DFT results

[LDA on PBEsol geometries] amorphous Ta30Al45C25, melt-quenched (remark: some light atoms bonded to each other; a learned potential made the glass): electronic density of states at the Fermi energy = 0.39 states/(eV atom)